Simulation summary

monoclinic Sb2SnZn2(110) (C2/m)
functional: r2SCAN+rVV10
surface energy: 0.6 J/m2